{"compound": "Ge(111), with one H on each top Ge atom", "system": "etch step F2(g) → F (on a further Ge) + F (on the site's own Ge), with the surface's Ge-Ge and Ge-Ge (the named bond) parted, and Ge-H formed (the first reaction of F2 near the Ge-Ge back bond of (*Ge)3GeH), 1.25 nm² cell", "method": "r2SCAN+rVV10", "zero-point correction to the reaction energy (from the separated reactants to the product) [eV]": 0.02}
{"compound": "clean Au(111)", "system": "reaction WF6 → WF5* + F* (dissociative adsorption), surface cell area 1.16 nm²", "method": "r2SCAN+rVV10", "remark": "a structure isn't fully relaxed", "zero-point correction to the reaction energy (from the separated reactants to the product) [eV]": -0.04}
{"compound": "otherwise H-covered Ge(111)", "system": "reaction I* + H* → HI(g) (recombinative desorption) at two neighbouring top atoms (Ge-I and Sn-H), 1.25 nm² cell", "method": "r2SCAN+rVV10", "zero-point correction to the reaction energy (to the separated products) [eV]": -0.06}
{"compound": "GaN(0001) with every top Ga atom capped, three in four by OH and one in four by H2O", "system": "reaction O-H* + Ti(NMe2)4 → O-Ti(NMe2)3* + HNMe2 (first ligand exchange), surface cell area 1.05 nm²", "method": "r2SCAN+rVV10", "remark": "other bonds change too; the polar slab has an unscreened field", "zero-point correction to the reaction energy (from the separated reactants to the separated products) [eV]": 0.08}
{"compound": "HfAl2O5 (amorphous)", "system": "reaction Al-O + H2 → Al-H + H-O of one molecule with one Al-O bond, single site chosen for a low-energy product: bond length 1.73 Å, Al under attack bound to 4 O, departing O bound to 3 Al with angles of 116° and 125° to that bond", "method": "r2SCAN+rVV10", "remark": "a learned potential made the glass; other bonds change too; the attacked bond doesn't fully break", "zero-point correction to the reaction energy (from the free gas and the empty glass) [eV]": 0.26}
{"compound": "Si(110) surface with all other surface sites capped by H", "system": "reaction Cl* + H* → HCl(g) (recombinative desorption) at two top atoms that face each other across a trough (Ge-Cl and Ge-H), surface cell area 1.25 nm²", "method": "r2SCAN+rVV10", "zero-point correction to the reaction energy (to the separated products) [eV]": -0.07}
{"compound": "RuAl(110) with a terrace Br coverage of 1.0 nm⁻²", "system": "etch step *Ru + *Br → RuBr(g) (the Ru is an adatom, and takes Br from the terrace), surface unit cell of 1.00 nm²", "method": "r2SCAN+rVV10", "remark": "r2SCAN+rVV10's magnetism here may be an artefact; the open-shell product is less sure", "zero-point correction to the reaction energy (to the separated products) [eV]": -0.03}
{"compound": "α-cristobalite SiO2(101) surface with 4.9 single silanol groups/nm²", "system": "reaction B-O-H* + AlMe3 → B-O-AlMe2* + CH4 (next cycle's ligand exchange; following O-H* + BCl3 → O-BCl2* + HCl and then O-BCl2* + H2O → O-BCl(OH)* + HCl and then O-BCl(OH)* + H2O → O-B(OH)2* + HCl; the grafted B is bonded to one O of the surface), 1.63 nm² surface cell", "method": "r2SCAN+rVV10", "remark": "other bonds change too", "zero-point correction to the reaction energy (from the separated reactants to the separated products) [eV]": 0.08}
{"compound": "La2Hf2O7 (amorphous)", "system": "reaction La-O + HF → La-F + H-O of one molecule with one La-O bond, attack at La in 9-fold O coordination, breaking a typical 2.58 Å bond to O, which has 2 Hf and 2 La nearest neighbors and bond angles of 92°, 98° and 140° with that bond", "method": "r2SCAN+rVV10", "remark": "a learned potential made the glass; other bonds change too; the molecule falls apart with no barrier; the attacked bond doesn't fully break", "zero-point correction to the reaction energy (from the free gas and the empty glass) [eV]": 0.10}